Calculated properties

Within HSE, the (001) surface of MgV4O10 [P-1] (ending in O over V, from the bulk band edges) is found to have an ionisation energy of 9.08 eV.